Within DFT-r2SCAN, CrPd8Au2 [C2/m] is found to have a resistivity times mean free path along worst axis of 12.9 ×10⁻¹⁶ Ω m² and a spin polarisation of current of -7 %.
MgAu5Al [P4/mmm] was studied in DFT-r2SCAN, where its resistivity times mean free path along worst axis equals 11.0 ×10⁻¹⁶ Ω m².
Within DFT-r2SCAN, V4Mo3Ru [P4/mmm] is found to have a resistivity times mean free path along worst axis of 10.2 ×10⁻¹⁶ Ω m².
Gd3BiRh4O14 [R-3m] was studied in DFT-r2SCAN, where its resistivity times mean free path along worst axis equals 78.7 ×10⁻¹⁶ Ω m² and its spin polarisation of current equals -7 %.